Simulation summary

| Crystal | Symmetry | Case | Theory | Remark | Electron work function [eV] |
|---|---|---|---|---|---|
| monoclinic SrLaO4 | Cm, monoclinic | (010)-oriented surface, 8.1 Å thick layer | DFT (r2SCAN) | - | 4.4 |
| Ni8Sb | I4/mmm | (100) surface, 11.3 Å film | GAM | - | 4.4 |
| Nb4Au | C2/m | (001) surface, 16.2 Å film | DFT-PBEsol | - | 3.7 |
| Pt2AgCu4 | R3m | (11-20) surface, 6.7 Å film | DFT-PBEsol | - | 4.7 |
| Ti2Ru | Cmcm | (010) surface, 13.2 Å film | r²SCAN+D3(BJ)-ATM | - | 4.4 |
| H2V2O5 | C2/m | (100) surface, 17.9 Å film | DFT (r2SCAN) | - | 5.4 |
| rhombohedral CaCu2Si | R-3m, rhombohedral | (11-20)-oriented surface, 8.1 Å thick layer | DFT (LDA) | - | 4.1 |
| monoclinic Cu2Sb2Se5 | C2/m, monoclinic | isolated sheet, thickness 1 layer | DFT (r2SCAN) | - | 5.6 |
| rhombohedral Ta2Mo5 | R-3m, rhombohedral | (10-11)-oriented surface, 7.6 Å thick layer | MGGAC | - | 4.1 |
| Mo2VSe5Te | - | point defect Al_Mo (next to 4 Se and 2 Te) in a sheet, 1 out of 6 | hybrid DFT (HSE06) | doubtful: this k-mesh is coarse for a metal | 5.4 |
| MgIr2Zn6 | - | (11-20)-oriented film, ~7 Å thick ({10-10} of the parent hexagonal lattice), outermost Zn replaced by Ag | DFT (r2SCAN) | - | 4.1 |
| Au8AgZn6 | - | (0001)-oriented film, ≈11-Å-thick layer with the outermost Au substituted by Pd, indices in the ordered crystal's lattice basis | DFT-PBEsol | doubtful: the k-mesh, or the interpolation on it, may be too coarse | 4.8 |